First-principles data

Crystal & Space group & System & Method & ¹¹B nuclear quadrupole coupling eQV_zz/h [MHz] & η_Q & Spin density integrated over the atom's Voronoi cell [electrons] & PAW-sphere p spin population of the atom [electrons] \\
\hline
h-BN & P63/mmc & vacancy on the B sublattice (VB), at the measured lattice, charge -1, spin 1, about D3h symmetry, nucleus: B with 3 N at 1.40 to 1.47 Å, 1.4 Å from the atom with the most spin, mean of 6 alike & HSE & 3.52 & 0.28 & 0.005 & -0.002 \\